DFT results

crystal	method	minimum adatom–Cl distance at the TS of the lowest-barrier hop [Å]	height above the topmost atom of the clean surface at the saddle point of the lowest-barrier hop [Å]	q_Bader at the saddle point of the easiest hop [e]	unsigned Hirshfeld spin moment of the adatom in the transition state for the easiest hop [Bohr magnetons]
adsorbed Bi monomer on fully Cl-capped Si(111) (one Cl per topmost Si)	r²SCAN+rVV10	3.84	3.32	0.05	2.86